First-principles data

1. B at the Σ11 (332)[1-10] STGB in bcc Mo, 1 solute atom per 0.93 nm²: r2SCAN meta-GGA (remark: not checked against measurements) ΔEFS, interstitial solute from bulk Mo to the cleaved surface, solute not relocated after cleavage (negative if bound) -1.99 eV